DFT results

- tetragonal Ba₃Mn₂S₆ (No. 139): PET-OMat-S (machine-learned potential) volume 25.7 Å3/atom
- trigonal V₂TiSiC₄ (No. 156): PBEsol volume 11.3 Å3/atom
- tetragonal LiSr₂AsO (No. 123): r²SCAN+rVV10 theoretical electronic band gap 0.26 eV
- YZn2Ga2 (I4/mmm), at 4.5 GPa: HSE06 DOS near E_F (about ±0.2 eV) 0.153 states/eV per atom
- tetragonal LaTaSi (No. 129): r2SCAN bulk resistivity at room temperature 42.6 μΩ·cm
- monoclinic Mg₄Pd₃AuAl₂ (No. 5): MACE-MPA-0 (machine-learned potential) polycrystalline shear wave velocity 2.209 km s⁻¹, elastic-constant Debye temperature T_D 281.2 K
- VTe2 (P-3m1), +1.2% shear strain between [1-100] and [0001]: rVV10 mean nearest-neighbour distance 2.741 Å, shortest center-to-vertex distance in the Te coordination polyhedron 2.741 Å, distance from tellurium to the furthest atom in its first coordination sphere 2.744 Å
- monoclinic Na₂ZnSiSe₂S₂ (No. 5): DSH theoretical electronic band gap 4.55 eV